Computed values

r2SCAN gives a Sn₂Te₅(100) slab (C2/m) (film thickness 17.5 Å) an EA of 3.97 eV.

r2SCAN+D3(BJ) gives a sheet of InO₃Sb (R-3) (2-layer-thick film) an EA of 2.18 eV.